Calculated properties

According to GFN1-xTB (tight binding), Si5Ge4Sn in R3m (-1.6% biaxial strain in the (0001) plane) has a volume of 23.2 Å³/atom.
At the PW91 level, ZrGeTiSiSe8 in I-4m2 (at 10 GPa) (remark: doubtful) shows a density of states within about 0.4 eV of the Fermi level of 0.480 states/eV per atom.
At the HSE06 hybrid DFT level, ZrGeO4 (zirconium germanate) in P-421m shows a computed smallest direct gap of 4.044 eV.
According to GFN1-xTB (tight binding), Bi2Se in I41/amd (+1.5% uniaxial strain along [001], other dimensions held) has an energy relative to the unstrained cell of 3.030 meV/atom and a uniaxial stress, positive in tension of 2.002 GPa.